Calculated properties

PuBi [Fm-3m] by PBEsol (remark: doubtful) => DOS near E_F (about ±0.2 eV) 4.454 states/eV per atom
WTiSi2 [No. 31], (010)-plane biaxial strain: -1.2% by LDA => DOS near E_F (about ±0.2 eV) 0.531 states/eV per atom, energy difference ΔE with respect to the unstrained lattice 4.425 meV/atom, direction-averaged in-plane stress σ_ip (positive for tension) -4.137 GPa
Mo3Co2NiSi3 [No. 156] by AM05 => DOS near E_F (about ±0.2 eV) 0.625 states/eV per atom
ordered TaW0.8Mo0.2 [No. 123] by r2SCAN => DOS near E_F (about ±0.2 eV) 0.696 states/eV per atom
TiNb4 [I4/m] by optPBE-vdW => DOS near E_F (about ±0.2 eV) 1.627 states/eV per atom
Y3C [No. 166], at 1.5 GPa by r2SCAN => DOS near E_F (about ±0.2 eV) 1.051 states/eV per atom, average Fermi velocity 1.837 10⁵ m/s
LaCoPtSi2 [No. 129] by r2SCAN+rVV10 => DOS near E_F (about ±0.2 eV) 0.496 states/eV per atom, electron spin polarization in an energy window around E_F 0.83 %, largest single-site spin moment (m_max) 0.800 Bohr magnetons
Pt3Al5 [No. 65] by LDA => DOS near E_F (about ±0.2 eV) 0.263 states/eV per atom
CoPtNi2Al4 [No. 99] by LDA => DOS near E_F (about ±0.2 eV) 0.498 states/eV per atom, largest single-site spin moment (m_max) 0.000 Bohr magnetons, electron spin polarization in an energy window around E_F 5.86 %
Fe3Rh [No. 225] by WC => DOS near E_F (about ±0.2 eV) 0.693 states/eV per atom, average Fermi velocity 2.643 10⁵ m/s, electron spin polarization in an energy window around E_F 3.99 %, largest single-site spin moment (m_max) 2.804 Bohr magnetons
Ti4N5 [I4/m], +5.4% shear strain between [110] and [001] by MVS => DOS near E_F (about ±0.2 eV) 0.232 states/eV per atom
rock-salt VN [Fm-3m], at 4 GPa by HSEsol => DOS near E_F (about ±0.2 eV) 0.606 states/eV per atom, average Fermi velocity 6.237 10⁵ m/s
Ta2NbGa2 [P4/mbm] by LDA => DOS near E_F (about ±0.2 eV) 0.353 states/eV per atom
CuNi2AuIn2 [No. 65], -3% axial strain in the [001] direction by PBEsol => DOS near E_F (about ±0.2 eV) 0.495 states/eV per atom, energy difference ΔE with respect to the unstrained lattice 5.701 meV/atom, uniaxial normal stress (compression negative) -1.582 GPa
hexagonal magnesium diboride by GW (G₀W₀@PBE) => DOS near E_F (about ±0.2 eV) 0.222 states/eV per atom, average Fermi velocity 8.709 10⁵ m/s
Zn3CuO [Pm-3m], on the lattice of Ni3CuO by BEEF-vdW => DOS near E_F (about ±0.2 eV) 0.218 states/eV per atom, shear modulus (VRH average) 51.98 GPa, aggregate Young's modulus Y (VRH) 146.0 GPa, stiffness matrix element C11 353.0 GPa, stiffness matrix element C12 205.0 GPa, stiffness matrix element C44 40.89 GPa